{"formula": "amorphous tungsten-zirconium-boron (51 at.% W, 13 at.% Zr and 36 at.% B)", "xc": "r2SCAN", "remark": "a learned potential made the glass", "harmonic heat capacity (500 K) [J/(g K)]": 0.210, "harmonic heat capacity (600 K) [J/(g K)]": 0.215}